DFT results

Crystal & Symmetry & Theory & Theoretical band gap by DD-RSH-CAM [eV] \\
\hline
ZnSO$_{4}$·H$_{2}$O & #15 & DD-RSH-CAM & 9.53 \\
LiBC & #194 & DD-RSH-CAM & 1.64 \\